DFT results

Within r2SCAN with a full core hole, an O atom (neighbours Ga at 1.83 Å (which has 4 O), In at 2.09 Å (5 O), In at 2.19 Å (5 O)) in low-density a-InGaZnO4 model with ρ = 5.24 g·cm⁻³ (non-defective cell, melt-quench realization 4, spectrum broadened by 1 eV, photon energies calibrated using the experimental ZnO peak) (remark: not checked against measurements; a learned potential made the glass) is found to have an O K-edge σ_abs at peak 1 of 3 of 1.15 Mb, an oxygen K-edge photoabsorption cross section at peak 2 of 3 of 0.78 Mb and a σ_abs at the 3rd of 3 O K-edge peaks of 0.51 Mb.